DFT results

Q: What does PBEsol give for the (010) face of hafnium titanium germanide Hf$_2$Ti$_3$Ge$_4$ (space group P2$_1$/c) (d$_{slab}$ = 3.4 Å)?
A: The calculated E$_{gap}$ is 0.0 eV.

Task: estimate the HSE12s result for the (010) face of gold silver germanide Au$_6$Ag$_5$Ge (space group C2/m) (d$_{slab}$ = 8.6 Å).
Answer: calculated E$_{gap}$ 0.0 eV

Q: What does r2SCAN give for a film, in (100) orientation, of mercury thallium chloride HgTlCl (thickness t ≈ 9 Å (ordered-cell indices), Br substitution at the outermost Cl sites)?
A: The calculated E$_{gap}$ is 1.9 eV.

Task: estimate the HSE06 result for a film, in (001) orientation, of intermetallic Ti$_2$Rh$_3$ (thickness ≈ 8 Å, Ir substituted for the outermost Rh).
Answer: calculated E$_{gap}$ 0.0 eV

Q: What does DD-r2SCANH give for K2I3Br (space group C2/m)?
A: The calculated E$_{gap}$ is 3.8 eV.

Task: estimate the HSE06+D3 result for the indium aluminum gallium selenide In$_2$AlGa$_3$Se$_6$ (space group Cm).
Answer: calculated E$_{gap}$ 2.0 eV

Q: What does HSE06 give for intermetallic Au$_3$Cu$_8$ (space group C2/m)?
A: The calculated E$_{gap}$ is 0.0 eV.

Q: What does HSE12s give for a film, in (001) orientation, of yttrium aluminum selenide Y$_3$AlSe$_2$ (film thickness ~13 Å, plane indexed on the ordered lattice)?
A: The calculated E$_{gap}$ is 0.0 eV.